Q: What does RPBE on r2SCAN+rVV10 geometries give for a shorted capacitor of polar (Pca21) Hf0.5Zr0.5O2 (111) between Pt(111) electrodes (6 cation planes thick, ordered alloy, fcc Pt strained to fit the film, abrupt single-domain model, polarization counted from cubic fluorite, with 1/2 O removed for each outermost cation at its top interface, polarized toward the top interface) (remark: not checked against measurements; an electrode reconstructed)?
A: The electric field across the film thickness (negative when opposing the polarisation) is -1.4 MV/cm.

Task: estimate the PBEsol on r2SCAN+rVV10 geometries result for a shorted capacitor of polar (Pca21) Hf0.5Zr0.5O2 (001) between W(110) electrodes (8 cation planes thick, ordered alloy, bcc W strained to fit the film, abrupt single-domain model, polarization counted from cubic fluorite, with 1/6 O removed for each outermost cation at its top interface, polarized toward the top interface) (remark: not checked against measurements).
Answer: electric field across the film thickness (negative when opposing the polarisation) 1.7 MV/cm

Q: What does r2SCAN+rVV10 give for a metal-ferroelectric-metal stack of (001)-oriented Pca2_1 Hf0.5Zr0.5O2 and Si-terminated CoSi2(001) at zero bias (8 cation planes thick, ordered alloy, fluorite-type CoSi2 strained to fit the film, abrupt single-domain model, polarization counted from cubic fluorite, with 1 O added for each outermost cation at its top interface, polarized toward the top interface) (remark: not checked against measurements; the electrode is strained by up to 5.1%; an electrode reconstructed)?
A: The electric field across the film thickness (negative when opposing the polarisation) is -1.7 MV/cm.

Task: estimate the r2SCAN+rVV10 result for a shorted parallel-plate capacitor made of (0001)-oriented WZ Al0.86B0.14N and (111)-oriented, nitrogen-terminated TaN electrodes (8 cation monolayers, zigzag-chain minority-cation order, rs-TaN epitaxially strained to the film, single-domain state) (remark: not checked against measurements; an electrode reconstructed; an interface reacted).
Answer: electric field across the film thickness (negative when opposing the polarisation) 4.2 MV/cm

Q: What does TASK on r2SCAN+rVV10 geometries give for (0001)-oriented wurtzite AlN between shorted (111)-oriented aluminum electrodes (12 cation layers, fcc aluminum pseudomorphic to the film, single ferroelectric domain, abrupt junctions) (remark: not checked against measurements; an electrode reconstructed)?
A: The electric field across the film thickness (negative when opposing the polarisation) is 0.6 MV/cm.

Task: estimate the TASK on r2SCAN+rVV10 geometries result for a shorted parallel-plate capacitor made of (0001)-oriented WZ Al0.67Sc0.33N and (111)-oriented, titanium-terminated TiN electrodes (8 cation planes thick, ordered alloy with zigzag chains of the rarer cation, rock-salt TiN strained to fit the film, abrupt single-domain model, with Sc in place of all the outermost cations at its top interface, polarized away from the top interface) (remark: not checked against measurements; the electrode is strained by up to 5.6%; carriers spilled into the film in r2SCAN+rVV10, so barriers and fields reflect a pinned band edge, not the interface).
Answer: electric field across the film thickness (negative when opposing the polarisation) 16.1 MV/cm

Q: What does RPBE on r2SCAN+rVV10 geometries give for a short-circuited Ru(0001)/Hf0.5Zr0.5O2(111)/Ru(0001) capacitor with a polar Pca2_1 film (6 cation planes thick, ordered alloy, hcp Ru strained to fit the film, abrupt single-domain model, polarization counted from cubic fluorite, with Sn in place of all the outermost cations at its top interface, polarized toward the top interface) (remark: not checked against measurements)?
A: The electric field across the film thickness (negative when opposing the polarisation) is 2.1 MV/cm.

Q: What does r2SCAN+rVV10 give for a shorted capacitor of tetragonal (P42/nmc) HfO2 (100) between Ta-ended TaN(111) electrodes (8 cation planes thick, clamped to the polar phase's lattice, pseudocubic indices, fourfold axis in the plane along the polar phase's long axis, rock-salt TaN strained to fit the film, abrupt single-domain model) (remark: not checked against measurements; an electrode reconstructed)?
A: The OOP electric field magnitude in the film is 0.1 MV/cm.